First-principles data

r2SCAN predicts that a (010)-oriented surface of double perovskite NaLa2IrO6 (top layer O, then O and La) has a μ_loc (topmost Ir atoms) of 0.73 Bohr magnetons.

r2SCAN gives a (10-1)-oriented surface of AgCu2O2(SO4)2 [C2/m] (top layer a half-occupied layer of Ag, then O) a μ_loc (topmost O atoms) of 0.00 Bohr magnetons.

r2SCAN predicts that the (100) surface of MnIr2Te6 [C2/m] (ending in Te over Ir) has a μ_loc (topmost Mn atoms) of 3.72 Bohr magnetons.

r2SCAN gives a (110)-oriented surface of LuNi4Au [F-43m] (top layer a half-occupied layer of Ni, then LuNi2Au) a μ_loc (topmost Ni atoms) of 0.63 Bohr magnetons.

r2SCAN+U gives the (101) surface of CaNiP2O7 [P-1] (ending in O over Ni) a μ_loc (topmost Ni atoms) of 1.68 Bohr magnetons.

r2SCAN+U predicts that a (001)-oriented surface of Co2(SeO3)F2 [Pnma] (top layer Se, then 2 O (out of O2F2), 2 F (out of O2F2), O and 4 Co) has a μ_loc (topmost Co atoms) of 2.56 Bohr magnetons.

r2SCAN gives a (10-11)-oriented surface of trigonal gadolinium trihydride (top layer 2 H, then H and Gd) a μ_loc (topmost Gd atoms) of 6.82 Bohr magnetons.

r2SCAN+rVV10 predicts that a (001)-oriented surface of C8H8CoN4O2S2 [P2_1/c] (top layer HO, then H) has a μ_loc (topmost Co atoms) of 2.40 Bohr magnetons.

r2SCAN predicts that a (0001)-oriented surface of Rb2NbF6 [P-3m1] (top layer Rb, then 3 F) has a μ_loc (topmost Nb atoms) of 0.48 Bohr magnetons.

r2SCAN gives a (010)-oriented surface of Eu2Rh5B4 [Fmmm] (top layer a half-occupied layer of Eu2Rh, then 2 B) a μ_loc (topmost Eu atoms) of 6.88 Bohr magnetons.

r2SCAN predicts that a (110)-oriented surface of CuZnF4 [C2/c] (top layer F, then a half-occupied layer of Cu and F) has a μ_loc (topmost Cu atoms) of 0.74 Bohr magnetons.

r2SCAN+rVV10 predicts that a (01-13)-oriented surface of 1T-vanadium disulfide (top layer S, then V) has a μ_loc (topmost V atoms) of 0.61 Bohr magnetons.

r2SCAN gives a (14-50)-oriented surface of Tm6ReO12 [R-3] (top layer 2 O, then Tm6ReO8) (remark: 4f moments left out) a μ_loc (topmost Re atoms) of 0.00 Bohr magnetons.

r2SCAN+rVV10 gives a (010)-oriented surface of Ba2FeSbS5 [Pnma] (top layer Ba, then S) a μ_loc (topmost Fe atoms) of 3.50 Bohr magnetons.

r2SCAN gives a (10-10)-oriented surface of La3FeSiS7 [P6_3] (top layer a half-occupied layer of Fe, then S) a μ_loc (topmost Fe atoms) of 2.74 Bohr magnetons.

r2SCAN+U+rVV10 predicts that the (100) surface of Bi2CoO3(SO4) [Pbcm] (ending in half a plane of O over S, half a plane of O and 2 O) has a μ_loc (topmost Co atoms) of 2.58 Bohr magnetons.